crystal, symmetry, case, theory, result
CaB2TiO6, "R-3c, #167", in the unit cell of CaB2HfO6, PBEsol+DMFT, largest paramagnetic-state d-shell local moment at long times 0.000 μB; largest unscreened (instantaneous) d-shell local moment 1.145 μB
ScNiC2, "Amm2, #38", -, PBEsol+DMFT, largest paramagnetic-state d-shell local moment at long times 0.015 μB; largest unscreened (instantaneous) d-shell local moment 1.052 μB; mass enhancement m*/m 1.066
TiMnTe4, P-3m1, -, PBEsol+DMFT, largest paramagnetic-state d-shell local moment at long times 3.093 μB; largest unscreened (instantaneous) d-shell local moment 3.327 μB
TiGe3C4, P3m1, -, PBEsol+DMFT, largest paramagnetic-state d-shell local moment at long times 0.047 μB; largest unscreened (instantaneous) d-shell local moment 1.455 μB
WVN2, P-6, -, PBEsol+DMFT, largest paramagnetic-state d-shell local moment at long times 0.167 μB; largest unscreened (instantaneous) d-shell local moment 1.707 μB; mass enhancement m*/m 1.179
Y2Rh2Cu, "Immm, #71", -, PBEsol+DMFT, largest paramagnetic-state d-shell local moment at long times 0.058 μB; largest unscreened (instantaneous) d-shell local moment 1.158 μB; mass enhancement m*/m 1.040
HfZrV10, "C2/m, #12", -, PBEsol+DMFT, largest paramagnetic-state d-shell local moment at long times 0.816 μB; largest unscreened (instantaneous) d-shell local moment 2.061 μB; mass enhancement m*/m 1.469
corundum-type vanadium trioxide, -, uniaxial strain ∥ [0001]: +1.6%, PBEsol+DMFT, largest paramagnetic-state d-shell local moment at long times 1.585 μB; largest unscreened (instantaneous) d-shell local moment 2.050 μB; mass enhancement m*/m 4.672